Task: estimate the RPBE//rev-vdW-DF2 result for an adlayer of ZrCp on Al-terminated D023-ZrAl3(110) (slab cell with a surface area of 1.47 nm²) (remark: not checked against measurements; a forced packing, past saturation).
Answer: ΔE_f per adsorbate at 4.8 nm^-2 vs. Zr(s), CH₄(g), H₂(g), mean 6.03 eV and ΔE_f per adsorbate at 5.4 nm^-2 vs. Zr(s), CH₄(g), H₂(g), mean 6.53 eV

Q: What does HSE06 ΔSCF on r2SCAN geometries give for an O atom (neighbours Ga at 1.90 Å (which has 4 O), Ga at 1.93 Å (4 O), Ga at 1.98 Å (5 O); 2.38 Å from the defect) at an O vacancy (charge 0; the missing O was bonded to 3 Ga; nearest metals Ga at 1.5 Å, Ga at 1.6 Å, Ga at 2.4 Å, In at 3.4 Å and Ga at 3.4 Å) in non-crystalline In-Ga oxide of metal composition In:Ga = 1:1 (remark: not checked against measurements; a learned potential made the glass)?
A: The O 1s core-level binding energy shift relative to the O average in the defect-free film is 0.68 eV.

Q: What does TASK give for an As vacancy near the pseudomorphic In₀.₅Al₀.₅As/In₀.₅Ga₀.₅As(001) interface (d_int = 3.7 Å in In₀.₅Ga₀.₅As (interface #1), 1NN shell: 2 Ga, 2 In) (remark: one site in one model; one charge is only metastable; the defect moves or rebonds away from this site; not converged with the cell's size; the same calculation in HSE06 missed its lab check)?
A: The -1/-3 CTL relative to the In₀.₅Ga₀.₅As VBM is 1.06 eV and the -2/-3 CTL relative to the In₀.₅Ga₀.₅As VBM is 0.98 eV.

Task: estimate the RPBE result for C diffusion along the coherent interface of Ir(111) with Ru(0001) (1:1 surface unit cells, twist angle 0°, in-plane strain in Ru of 0.5% and 0.5%) (remark: the same calculation in r2SCAN missed its lab check; an idealized interface).
Answer: diffusion activation energy along [1̄01], including any defect formation 1.26 eV, diffusion activation energy along [12̄1], including any defect formation 1.26 eV, activation energy in the easiest direction minus the bulk value -0.23 eV and lowest grain-boundary diffusion activation energy relative to bulk, including the segregation energy -0.67 eV